orthorhombic NdBi3O4Br4 [No. 38] / HSE06 (remark: 4f levels left out) / calculated fundamental gap including spin–orbit effects 2.81 eV / calculated direct gap Eg,dir with spin-orbit coupling included 2.86 eV
monoclinic Na3Pd3IrO8 [No. 12] / r2SCAN / calculated fundamental gap including spin–orbit effects 0.38 eV